Simulation summary

gamma-Nb₄N₃ in I4/mmm, Ce_Nb center (4-fold site), 5% Ce | r²SCAN+SOC | mean density of states in a window of roughly ±0.4 eV centred on EF 0.447 states/eV per atom
Li2PdBr6 in P-31m, neutral Li vacancy, 27-atom cell, from the pure elements | HSE06+D3(BJ) (remark: doubtful: it includes the strain energy of another functional's geometry) | ΔEf 4.9 eV
Nb₂ZrMgO₈ in C2, Mg_Nb (q = 0) center (site 2 of 2), 24-atom cell, from the pure elements | GGA-PBEsol | ΔEf 8.0 eV
Al₆Ge₅ in R3̄c | r²SCAN | a-axis lattice constant 11.46 Å | c-axis length 11.67 Å
(110)-oriented barium titanium oxide surface in C2/c, 15.1 Å film | HSE06 | surface energy 0.4 J/m^2
(100)-oriented MoZr₂Ge₂ surface in P4/mbm, 10.2 Å film | r²SCAN | calculated band gap 0.0 eV
In₃Rh₂Hf₃ in P6̄2m, Pt_Rh center, 1 in 6 | r²SCAN (remark: doubtful) | mean density of states in a window of roughly ±0.4 eV centred on EF 0.435 states/eV per atom
(101)-oriented RhRu₄Sc₅ surface in P4/mmm, 9.3 Å film | HISS | calculated band gap 0.0 eV
Mo₄S₃Se₂Te₃ in Pm, Oᵢ (q = 0) center, 24-atom cell, from the pure elements | TM (remark: doubtful: it includes the strain energy of another functional's geometry) | ΔEf 0.6 eV
Co2CuSn4 in R-3m | HSE06 | mean density of states in a window of roughly ±0.2 eV centred on EF 0.383 states/eV per atom
NbZr₂Sb in P4/mmm | r²SCAN | K0 125 GPa
Zr4N5 in C2/m, neutral Zr vacancy (site 1 of 2), 27-atom cell, N-rich | SevenNet-l3i5 (machine-learned potential) | ΔEf 2.3 eV
D0c AlPt₃, Ni_Pt center (site 1 of 2), 1 in 24 | r²SCAN+rVV10 | mean density of states in a window of roughly ±0.4 eV centred on EF 0.522 states/eV per atom
CrTi₃Cu₂S₈ in R3̄m | SOGGA11 (remark: not the ground state) | mean density of states in a window of roughly ±0.4 eV centred on EF 0.433 states/eV per atom | largest on-site spin moment 2.617 Bohr magnetons
GaIn₆P₃Sb₄ in Cm | r²SCAN | mean interatomic distance between phosphorus and its 4 nearest neighbouring atoms 2.573 Å
(110)-oriented lithium orthoantimonate surface in P2/c, 7.6 Å film | PBEsol+D3(BJ) | IP 4.7 eV
elpasolite CrNaK₂F₆ | BEEF-vdW | largest on-site spin moment 2.795 Bohr magnetons
CuK₃C₄N₄ in R3c, As_C center (2-fold site), 1 in 8 | GGA-PBEsol | total magnetic moment per cell 1 Bohr magnetons | largest on-site spin moment 0.287 Bohr magnetons
Sn₃AuBa₂ in Fmmm, Pt_Au center, 1 in 4 | GGA-PBEsol | mean density of states in a window of roughly ±0.4 eV centred on EF 0.448 states/eV per atom
La2WN4 in Fddd, (001) surface, 13.1 Å film | GGA-PBEsol | calculated min. direct gap 1.242 eV
Al₃Rh in P4₂/mnm, V_Al (q = 0) center (8-fold site), 32-atom cell, Rh-rich | HSE06 (remark: doubtful: it includes the strain energy of another functional's geometry) | ΔEf 1.0 eV
SnHfMg₂O₆ in R3, Zr_Hf center, 1 in 4 | r²SCAN | ΔE_sub 0.3 eV
ZnPd₄Pt₄ in I4/mmm | GGA-PBEsol (remark: without LO-TO splitting) | top zone-centre optical mode 197 cm⁻¹
(112̄0)-oriented BiCa₂S surface in R3̄m, 4.0 Å film | optPBE-vdW | workfunction 3.2 eV
2H-MoSe2 in P63/mmc, Pd substituting for Mo, 1 in 8 | r²SCAN+D3(BJ) | ΔE_sub 3.7 eV
palmierite-type Nb₂Ba₃O₈, Au_Nb center, 1 in 4 | HSE06 (remark: doubtful: the moment doesn't fit the electron count, so bands are partly filled on this k-mesh) | calculated largest spacing between adjacent energy levels near the Fermi level 2.695 eV | calculated energy gap between occupied and unoccupied states 0.000 eV | total magnetic moment per cell 1.5 Bohr magnetons | largest on-site spin moment 0.514 Bohr magnetons
Ir₄La₂MgSi₃ in C222, Ni_Ir center (site 2 of 3), 1 in 12 | HSE06 | mean density of states in a window of roughly ±0.4 eV centred on EF 0.459 states/eV per atom
(112̄0)-oriented Si₃CGe₂ surface in P3m1, 5.5 Å film | GGA-PBEsol | mean density of states in a window of roughly ±0.2 eV centred on EF 0.422 states/eV per atom
Zr₄Sr₃BaO₁₂ in Pm | r²SCAN | calculated largest spacing between adjacent energy levels near the Fermi level 4.124 eV | calculated energy gap between occupied and unoccupied states 4.124 eV
cadmium indate in I4₁/amd, Cr_In center, 1 in 8 | r²SCAN | a-axis lattice constant 6.456 Å | c-axis length 9.122 Å | average distance from the dopant site to its 6 nearest neighbors 2.034 Å | volume change per atom -2.373 %
InPtSr in P31m, Sn_In center, 1 in 9 | HSE06 | mean density of states in a window of roughly ±0.4 eV centred on EF 0.406 states/eV per atom
V4Mn7NiGa4 in P-43m | GGA-PBEsol (remark: doubtful) | volume 12 A^3/atom